First-principles data

| crystal | symmetry | system | method | volume per atom [Å3/atom] |
|---|---|---|---|---|
| FePtNi2 | Pmma | - | EAM (force field) | 12 |
| HfZr3O8 | Pmm2 | +1% biaxial strain in the (010) plane | PET-OMat-S (machine-learned potential) | 12 |